Calculated properties

* BCa2Ni6Si [R-3m]: DFT-r2SCAN Im ε_inter at ħω = 0.5 eV 83, Im ε_inter at ħω = 0.75 eV 69, Im ε_inter at ħω = 1 eV 42, Im ε_inter at ħω = 1.25 eV 28, Im ε_inter at ħω = 1.5 eV 25, Im ε_inter at ħω = 2 eV 15
* CuLa2P3Pd4 [P-4m2]: DFT-r2SCAN Im ε_inter at ħω = 3 eV 12, Im ε_inter at ħω = 5 eV 7.9
* Ga4Sr3 [Cmcm]: DFT-r2SCAN Im ε_inter at ħω = 0.5 eV 84, Im ε_inter at ħω = 0.75 eV 36, Im ε_inter at ħω = 1 eV 25, Im ε_inter at ħω = 1.25 eV 25, Im ε_inter at ħω = 1.5 eV 25, Im ε_inter at ħω = 2 eV 18
* AlAu4Mg3Sr2 [P-4m2]: DFT-r2SCAN Im ε_inter at ħω = 3 eV 4.5, Im ε_inter at ħω = 5 eV 4.3
* Mg3PdPt [Cmcm]: DFT-r2SCAN Im ε_inter at ħω = 3 eV 8.2, Im ε_inter at ħω = 5 eV 4.0
* Mg5Pt2 [Ibam]: DFT-r2SCAN Im ε_inter at ħω = 3 eV 7.3, Im ε_inter at ħω = 5 eV 3.3
* Rb2Hg7 [P-3m1]: DFT-r2SCAN Im ε_inter at ħω = 3 eV 15, Im ε_inter at ħω = 5 eV 2.4
* AsLa4OP2 [Cmcm]: r²SCAN+rVV10 Im ε_inter at ħω = 0.5 eV 13, Im ε_inter at ħω = 0.75 eV 6.9, Im ε_inter at ħω = 1 eV 2.5, Im ε_inter at ħω = 1.25 eV 2.9, Im ε_inter at ħω = 1.5 eV 2.8, Im ε_inter at ħω = 2 eV 5.6